First-principles data

compound & case & method & remark & result \\
\hline
SiH(SiH$_3$)$_2$–GeH$_3$ + H2O (aqueous Si–Ge cleavage, SiGe cluster model) & alt. to lowest path found, associative mechanism, pure H₂O, 3 additional explicit H₂O & PBE0-D3(BJ)/SMD//B3LYP-D4 & this method missed its lab check; ωB97M-V's barriers for Ge and SiGe are far above those from measured etch rates & largest free energy barrier at 25 °C measured from the reactants or any preceding minimum 127.9 kJ/mol \\
aqueous oxidation of the Si-Si bond of SiH(GeH3)2-SiH3 (a cluster model of SiGe) by HO2⁻ & +3 explicit H₂O, c(etchant) = 1 mol/L, stepwise oxidation, alternative to the most favorable path found & LC-ωPBE-D3(BJ)/SMD//B3LYP-D4 & this method missed its lab check & largest free energy barrier at 25 °C measured from the reactants or any preceding minimum 88.6 kJ/mol \\
aqueous cleavage of the Si-F bond of Si(SiH3)3-F (a cluster model of silicon after a halogen's etch) by water (helped by F⁻) & with 3 extra explicit water molecules and 1 M etchant, via a direct route with no adduct, other than the lowest route identified & ωB97M-V/SMD//B3LYP-D4 & this method missed its lab check & largest free energy barrier at 25 °C measured from the reactants or any preceding minimum 60.6 kJ/mol \\
oxidation by aqueous H$_2$O$_2$ of the Si–Si bond in silicon modeled as a SiH$_2$(OH)–SiH$_2$F cluster & explicit solvation by 3 extra waters, 1 molar etchant, oxidation in more than one elementary step & ωB97M-V/C-PCM//B3LYP-D4 & this method missed its lab check & largest free energy barrier at 25 °C measured from the reactants or any preceding minimum 72.1 kJ/mol; log10 of the Eyring rate constant per bond (s⁻¹) at 25 °C and 1 M etchant 0.2 \\
Si–H bond oxidation by peracetic acid (PAA) in water for the Si(GeH$_3$)F$_2$-H cluster model of SiGe & explicit solvation by 3 extra waters, 1 molar etchant, oxidation in more than one elementary step & ωB97M-V/C-PCM//B3LYP-D4 & this method missed its lab check & largest free energy barrier at 25 °C measured from the reactants or any preceding minimum 90.1 kJ/mol; log10 of the Eyring rate constant per bond (s⁻¹) at 25 °C and 1 M etchant -3.0 \\
Si–Si scission by aqueous HF/H$_3$O⁺ in Si(OH)$_3$-SiH$_3$ (Si cluster model) & microsolvated by 3 additional H2O, c(preassociated etchant) = 1 mol/L, competing associative path, not the lowest path found & ωB97M-V/SMD//B3LYP-D4 & this method missed its lab check & largest free energy barrier at 25 °C measured from the reactants or any preceding minimum 98.0 kJ/mol \\
the aqueous cleavage of the Si-N bond of Si(NHSiH3)F2-NHSiH3 (a cluster model of silicon nitride) by HF & 3 further explicit waters, etchant at 1 mol/L, associative path & ωB97M-V/C-PCM//B3LYP-D4 & this method missed its lab check; ωB97M-V's Si-N barriers are far below those from measured etch rates & largest free energy barrier at 25 °C measured from the reactants or any preceding minimum 48.0 kJ/mol; log10 of the Eyring rate constant per bond (s⁻¹) at 25 °C and 1 M etchant 4.4 \\
aqueous Si-O scission with HCl as the etching species (Si(OH)$_2$F-OSiH$_3$ cluster for SiO$_2$) & microsolvated by 3 additional H2O, c(preassociated etchant) = 1 mol/L, competing associative path, not the lowest path found & PBE0-D3(BJ)/SMD//B3LYP-D4 & this method missed its lab check & largest free energy barrier at 25 °C measured from the reactants or any preceding minimum 95.1 kJ/mol \\
the aqueous cleavage of the Si-N bond of SiF3-NHSiH3 (a cluster model of silicon nitride) by NH2OH (by its O) & 3 further explicit waters, etchant at 1 mol/L, an alternative to the lowest path found, associative path & DLPNO-CCSD(T)/CBS//B3LYP-D4 plus ωB97M-V/SMD solvation & this method missed its lab check; rough, as a constrained structure stands in for a saddle; ωB97M-V's Si-N barriers are far below those from measured etch rates & largest free energy barrier at 25 °C measured from the reactants or any preceding minimum 49.6 kJ/mol \\
HF$_2$⁻-induced Ge–O bond breaking in the oxidized-SiGe model compound Ge(OH)$_3$-OSi(OH)$_3$ in water & 3 added explicit waters, c(etchant) = 1 mol/L, associative path instead of the lowest path located & PBE0-D3(BJ)/SMD//B3LYP-D4 & this method missed its lab check; the vibrations don't confirm a saddle & largest free energy barrier at 25 °C measured from the reactants or any preceding minimum 31.3 kJ/mol \\
reaction of the SiO$_2$ model cluster Si(OH)F$_2$-OSiH$_3$ with OH⁻ and N(CH$_3$)$_4$⁺ in water that breaks the Si–O bond & 1 M pre-complexed etchant, +3 explicit H2O, associative route & ωB97M-V/C-PCM//B3LYP-D4 & this method missed its lab check & largest free energy barrier at 25 °C measured from the reactants or any preceding minimum 59.4 kJ/mol; log₁₀(k$_{TST}$/s⁻¹) per bond (25 °C, [preassociated etchant] = 1 M) 2.4 \\
aqueous cleavage of the Si-O bond of Si(OH)3-OSi(OH)3 (a cluster model of SiO2) by water (helped by acetic acid) & 3 added explicit waters, c(etchant) = 1 mol/L, associative path instead of the lowest path located & r2SCAN-D4/SMD//B3LYP-D4 & this method missed its lab check & largest free energy barrier at 25 °C measured from the reactants or any preceding minimum 73.9 kJ/mol \\
the aqueous oxidation of the Ge-Si bond of Ge(SiH3)(OH)2-SiH3 (a cluster model of SiGe) by ClO⁻ & 3 further explicit waters, etchant at 1 mol/L, an alternative to the lowest path found, one-step oxidation & ωB97M-V/C-PCM//B3LYP-D4 & this method missed its lab check; ωB97M-V's barriers for Ge and SiGe are far above those from measured etch rates & largest free energy barrier at 25 °C measured from the reactants or any preceding minimum 45.0 kJ/mol \\
aqueous cleavage of the Sb-O bond of Sb(OH)2-OSb(OH)2 (a cluster model of the native oxide of a III-V compound of Sb) by H2O2 (keeping its O-O bond) & 3 additional explicit water molecules, 1 M etchant, associative mechanism & ωB97M-V/SMD//B3LYP-D4 & this method missed its lab check & largest free energy barrier at 25 °C measured from the reactants or any preceding minimum 75.6 kJ/mol; log10 of the Eyring rate constant per bond (s⁻¹) at 25 °C and 1 M etchant -0.5; dilute-limit log k at 25 °C (k = second-order Eyring rate constant per bond in M⁻¹ s⁻¹) -0.5 \\
HF-induced Si–Si bond breaking in the water-solvated silicon model cluster SiH$_3$-SiH$_3$ & with 3 extra explicit water molecules and 1 M etchant, via a direct route with no adduct, other than the lowest route identified & ωB97M-V/C-PCM//B3LYP-D4 & this method missed its lab check & largest free energy barrier at 25 °C measured from the reactants or any preceding minimum 120.7 kJ/mol \\
the aqueous cleavage of the Si-Ge bond of Si(GeH3)(OH)2-GeH3 (a cluster model of SiGe) by HF with HCl & 3 further explicit waters, etchant at 1 mol/L, its parts already together, associative path & ωB97M-V/SMD//B3LYP-D4 & this method missed its lab check; ωB97M-V's barriers for Ge and SiGe are far above those from measured etch rates & largest free energy barrier at 25 °C measured from the reactants or any preceding minimum 66.9 kJ/mol; log₁₀(k$_{TST}$/s⁻¹) per bond (25 °C, [preassociated etchant] = 1 M) 1.1 \\
aqueous cleavage of the Si-H bond of Si(SiH3)3-H (a cluster model of silicon) by HO2⁻ (keeping its O-O bond) & 3 additional explicit water molecules, 1 M etchant, associative mechanism & DLPNO-CCSD(T)/CBS//B3LYP-D4 plus ωB97M-V/SMD solvation & this method missed its lab check & largest free energy barrier at 25 °C measured from the reactants or any preceding minimum 89.2 kJ/mol; log10 of the Eyring rate constant per bond (s⁻¹) at 25 °C and 1 M etchant -2.8 \\
cleavage of the Si–H bond in Si(SiH$_3$)$_3$-H (Si cluster model) by aqueous OH⁻ & 3 additional explicit water molecules, 1 M etchant, associative mechanism & PBE0-D3(BJ)/SMD//B3LYP-D4 & this method missed its lab check & largest free energy barrier at 25 °C measured from the reactants or any preceding minimum 70.6 kJ/mol; log10 of the Eyring rate constant per bond (s⁻¹) at 25 °C and 1 M etchant 0.4 \\
the aqueous cleavage of the Si-O bond of SiH(OSiH3)2-OSiH3 (a cluster model of hydrogen silsesquioxane) by F⁻ & 3 further explicit waters, etchant at 1 mol/L, associative path & LC-ωPBE-D3(BJ)/SMD//B3LYP-D4 & this method missed its lab check & largest free energy barrier at 25 °C measured from the reactants or any preceding minimum 77.4 kJ/mol; log10 of the Eyring rate constant per bond (s⁻¹) at 25 °C and 1 M etchant -0.8 \\
wet-chemical oxidation of the Ge-Ge bond in a GeH(GeH$_3$)F-GeH$_3$ cluster representing germanium by aqueous PAA (peracetic acid) & alternative to the lowest reaction path found, via single-step oxidation, 3 extra explicit waters, c(etchant) = 1 mol/L & r2SCAN-D4/SMD//B3LYP-D4 & this method missed its lab check; ωB97M-V's barriers for Ge and SiGe are far above those from measured etch rates & largest free energy barrier at 25 °C measured from the reactants or any preceding minimum 70.9 kJ/mol \\
reaction in water of the OH⁻ anion with the silicon nitride model compound Si(NH$_2$)$_2$F-NHSiH$_3$ to break the Si–N bond & 2 added explicit waters, c(etchant) = 1 mol/L, associative path instead of the lowest path located & PBE0-D3(BJ)/SMD//B3LYP-D4 & this method missed its lab check; ωB97M-V's Si-N barriers are far below those from measured etch rates & largest free energy barrier at 25 °C measured from the reactants or any preceding minimum 53.8 kJ/mol \\
aqueous Si–N bond hydrolysis in the silicon nitride model cluster Si(OH)$_3$-NH$_2$ with assistance from H$_2$PO$_4$⁻ & 3 added explicit waters, c(etchant) = 1 mol/L, associative path instead of the lowest path located & ωB97M-V/SMD//B3LYP-D4 & this method missed its lab check; ωB97M-V's Si-N barriers are far below those from measured etch rates & largest free energy barrier at 25 °C measured from the reactants or any preceding minimum 62.9 kJ/mol \\
the aqueous cleavage of the Si-N bond of Si(NH2)2(OH)-N(SiH3)2 (a cluster model of silicon nitride) by HF & 3 further explicit waters, etchant at 1 mol/L, an alternative to the lowest path found, associative path & r2SCAN-D4/SMD//B3LYP-D4 & this method missed its lab check; ωB97M-V's Si-N barriers are far below those from measured etch rates & largest free energy barrier at 25 °C measured from the reactants or any preceding minimum 79.9 kJ/mol \\
the aqueous cleavage of the Si-Ge bond of SiH(SiH3)2-GeH3 (a cluster model of SiGe) by F⁻ & 3 further explicit waters, etchant at 1 mol/L, an alternative to the lowest path found, direct path with no adduct & ωB97M-V/SMD//B3LYP-D4 & this method missed its lab check; ωB97M-V's barriers for Ge and SiGe are far above those from measured etch rates & largest free energy barrier at 25 °C measured from the reactants or any preceding minimum 93.1 kJ/mol \\
aqueous cleavage of the Si-Si bond of SiH2(OH)-SiH2BH3⁻ (a cluster model of boron-doped silicon) by water & +3 explicit H2O, pure H2O, direct, no adduct & r2SCAN-D4/SMD//B3LYP-D4 & this method missed its lab check & largest free energy barrier at 25 °C measured from the reactants or any preceding minimum 162.3 kJ/mol; log10 of the Eyring rate constant per bond (s⁻¹) in pure water at 25 °C -15.6 \\
the aqueous cleavage of the Si-O bond of Si(OSiH3)F2-OSiH3 (a cluster model of SiO2) by acetic acid & 3 further explicit waters, etchant at 1 mol/L, associative path & LC-ωPBE-D3(BJ)/SMD//B3LYP-D4 & this method missed its lab check & largest free energy barrier at 25 °C measured from the reactants or any preceding minimum 82.4 kJ/mol; log10 of the Eyring rate constant per bond (s⁻¹) at 25 °C and 1 M etchant -1.6 \\
the aqueous oxidation of the Ge-Ge bond of Ge(GeH3)2(OH)-GeH3 (a cluster model of germanium) by H2O2 & 3 further explicit waters, etchant at 1 mol/L, one-step oxidation & LC-ωPBE-D3(BJ)/SMD//B3LYP-D4 & this method missed its lab check; B3LYP-D4 and ωB97M-V disagree, so the saddle may be misplaced; ωB97M-V's barriers for Ge and SiGe are far above those from measured etch rates & largest free energy barrier at 25 °C measured from the reactants or any preceding minimum 189.4 kJ/mol; log10 of the Eyring rate constant per bond (s⁻¹) at 25 °C and 1 M etchant -20.4 \\
wet-etch step in which F⁻(aq) cleaves the B-O bond of B(OH)$_2$-OSi(OH)$_3$ (model cluster for borosilicate glass) & 3 additional explicit water molecules, 1 M etchant, associative mechanism & PBE0-D3(BJ)/SMD//B3LYP-D4 & this method missed its lab check & largest free energy barrier at 25 °C measured from the reactants or any preceding minimum 65.1 kJ/mol; log10 of the Eyring rate constant per bond (s⁻¹) at 25 °C and 1 M etchant 1.4 \\
Si–O bond cleavage in Si(OH)$_3$-OAl(OH)$_2$(H$_2$O) (aluminum silicate cluster model) by HF in aqueous solution & 3 additional explicit water molecules, 1 M etchant, associative mechanism & r2SCAN-D4/SMD//B3LYP-D4 & this method missed its lab check; the metal has fewer neighbors than in many solids, so may react far more easily than its film; the metal may hold too few waters; forms with a further bridge, which can be much lower, were left out & largest free energy barrier at 25 °C measured from the reactants or any preceding minimum 53.1 kJ/mol; log10 of the Eyring rate constant per bond (s⁻¹) at 25 °C and 1 M etchant 3.5 \\
the aqueous cleavage of the Ge-Si bond of GeH2(SiH3)-SiH3 (a cluster model of SiGe) by water & 3 further explicit waters, in pure water, direct path with no adduct & r2SCAN-D4/SMD//B3LYP-D4 & this method missed its lab check; ωB97M-V's barriers for Ge and SiGe are far above those from measured etch rates & largest free energy barrier at 25 °C measured from the reactants or any preceding minimum 197.2 kJ/mol; log10 of the Eyring rate constant per bond (s⁻¹) in pure water at 25 °C -21.8 \\
oxidation of the Si–Ge bond in SiH$_2$(GeH$_3$)-GeH$_3$ (a cluster model of SiGe) by aqueous H$_2$O$_2$ in the presence of HF & 3 additional explicit water molecules, 1 M preassociated etchant, single-step oxidation & ωB97M-V/SMD//B3LYP-D4 & this method missed its lab check; ωB97M-V's barriers for Ge and SiGe are far above those from measured etch rates & largest free energy barrier at 25 °C measured from the reactants or any preceding minimum 133.3 kJ/mol; log₁₀(k$_{TST}$/s⁻¹) per bond (25 °C, [preassociated etchant] = 1 M) -10.6 \\
Si–O bond cleavage in SiH$_2$(OSiH$_3$)–OSiH$_3$ (HSQ cluster model) by OH⁻ in aqueous solution & 3 additional explicit water molecules, 1 M etchant, associative mechanism & PBE0-D3(BJ)/SMD//B3LYP-D4 & this method missed its lab check & largest free energy barrier at 25 °C measured from the reactants or any preceding minimum 42.4 kJ/mol; log10 of the Eyring rate constant per bond (s⁻¹) at 25 °C and 1 M etchant 5.4 \\